Simulation summary

Cr3VS8 (P63/mmc); r2SCAN; density: 3.55 g/cm³; energy above competing phases: 148 meV/atom; cohesive energy: 4.01 eV/atom
YAg3PdO4 (P4/nmm); r2SCAN; density: 6.78 g/cm³; energy above competing phases: 324 meV/atom; cohesive energy: 4.15 eV/atom; states at Fermi level: 0.23 per eV per atom
Sb4As2Te3 (C2/m); r²SCAN+rVV10; density: 6.45 g/cm³; energy above competing phases: 64 meV/atom; cohesive energy: 2.77 eV/atom; states at Fermi level: 0.28 per eV per atom
InMoN2 (C2/m); r2SCAN; density: 7.50 g/cm³; energy above competing phases: 107 meV/atom; cohesive energy: 4.66 eV/atom; states at Fermi level: 0.17 per eV per atom
Th3SbAs3 (R3c); r²SCAN+rVV10; density: 9.45 g/cm³; energy above competing phases: 22 meV/atom; cohesive energy: 5.83 eV/atom
CaY2Ag2O5 (R-3m); r2SCAN; density: 5.80 g/cm³; energy above competing phases: 253 meV/atom; cohesive energy: 5.40 eV/atom
half-Heusler TiNiGe (F-43m); r2SCAN; density: 6.71 g/cm³; energy above competing phases: -140 meV/atom; cohesive energy: 5.15 eV/atom [expt.: TiNiGe (NiTiSi type, Pnma): density = 7.11 g/cm³ (293 K, X-ray density, X-ray diffraction)]
platinum diselenide (R-3m); r²SCAN+rVV10; density: 8.63 g/cm³; cohesive energy: 4.27 eV/atom [expt.: PtSe2 (P-3m1): density = 9.53 g/cm³]
Bi2SnS5 (P21/m); r2SCAN; density: 5.11 g/cm³; energy above competing phases: 28 meV/atom; cohesive energy: 3.25 eV/atom
FeSbTe (P21/c); r2SCAN; density: 8.24 g/cm³; cohesive energy: 3.14 eV/atom [expt.: density = 7.97 g/cm³ (arsenopyrite type, 298 K, X-ray density)]
Ti2W8Fe5 (P42/mnm); r2SCAN; density: 14.10 g/cm³; energy above competing phases: 141 meV/atom; cohesive energy: 6.38 eV/atom; states at Fermi level: 0.71 per eV per atom
Al2GeSiTe6 (P1); r²SCAN+rVV10; density: 4.66 g/cm³; energy above competing phases: 52 meV/atom; cohesive energy: 3.40 eV/atom
Cr2InSi (Amm2); r2SCAN; density: 5.62 g/cm³; energy above competing phases: 311 meV/atom; cohesive energy: 3.35 eV/atom; states at Fermi level: 0.52 per eV per atom
CuIn2Ge2N5 (Pbcn); r2SCAN; density: 6.25 g/cm³; energy above competing phases: 58 meV/atom; cohesive energy: 4.10 eV/atom
LiRuO3 (R3c); r2SCAN; density: 5.39 g/cm³; energy above competing phases: 12 meV/atom; cohesive energy: 4.75 eV/atom
KMnCoGa2P (P4/nmm); r2SCAN; density: 4.34 g/cm³; energy above competing phases: 163 meV/atom; cohesive energy: 3.26 eV/atom; states at Fermi level: 0.59 per eV per atom
Bi3InTe6 (P-3m1); r²SCAN+rVV10; density: 7.54 g/cm³; energy above competing phases: 94 meV/atom; cohesive energy: 2.74 eV/atom; states at Fermi level: 0.05 per eV per atom
SnMoO3 (P21/c); r²SCAN+rVV10; density: 5.40 g/cm³; energy above competing phases: 90 meV/atom; cohesive energy: 5.39 eV/atom
LaY2PdAl3Si2 (Amm2); r2SCAN; density: 5.08 g/cm³; energy above competing phases: 30 meV/atom; cohesive energy: 4.84 eV/atom; states at Fermi level: 0.37 per eV per atom
AgGaSiO5 (Pmma); r2SCAN; density: 4.60 g/cm³; energy above competing phases: 126 meV/atom; cohesive energy: 4.79 eV/atom
Mg3ZrO5 (P42/mmc); r2SCAN; density: 3.66 g/cm³; energy above competing phases: 281 meV/atom; cohesive energy: 5.73 eV/atom; states at Fermi level: 0.05 per eV per atom
La2SiN2S2 (Pmmn); r²SCAN+rVV10; density: 5.11 g/cm³; energy above competing phases: 331 meV/atom; cohesive energy: 5.87 eV/atom
InSnBSe5 (P-1); r²SCAN+rVV10; density: 5.26 g/cm³; energy above competing phases: 81 meV/atom; cohesive energy: 3.60 eV/atom
Sr2IrO5 (Pna21); r2SCAN; density: 6.82 g/cm³; energy above competing phases: -3 meV/atom; cohesive energy: 5.19 eV/atom
BaHfWO6 (Pnnm); r2SCAN; density: 7.78 g/cm³; energy above competing phases: 63 meV/atom; cohesive energy: 6.83 eV/atom
FeCoRhSbAs4 (P21/c); r²SCAN+rVV10; density: 7.51 g/cm³; energy above competing phases: 150 meV/atom; cohesive energy: 4.07 eV/atom; states at Fermi level: 0.19 per eV per atom
TiSn2SiS6 (P-1), spin polarization neglected; r²SCAN+rVV10; density: 3.63 g/cm³; cohesive energy: 4.38 eV/atom; states at Fermi level: 0.209 per eV per atom
La2TiO5 (Pnma); r²SCAN+U; density: 5.43 g/cm³ [expt.: density = 5500 kg/m³]
YSc2Ge (P42/n); r2SCAN; density: 4.37 g/cm³; energy above competing phases: 73 meV/atom; cohesive energy: 4.58 eV/atom; states at Fermi level: 0.81 per eV per atom
Sr3Mo2Al3 (Cmcm); r2SCAN; density: 3.69 g/cm³; energy above competing phases: 61 meV/atom; cohesive energy: 3.61 eV/atom; states at Fermi level: 0.49 per eV per atom
MgNiGe3As4 (P1), spin polarization neglected; r²SCAN+rVV10; density: 5.21 g/cm³; cohesive energy: 3.54 eV/atom; states at Fermi level: 0.052 per eV per atom
MnZrGeN3 (P1); r2SCAN; density: 6.06 g/cm³; energy above competing phases: 85 meV/atom; cohesive energy: 5.39 eV/atom; states at Fermi level: 0.13 per eV per atom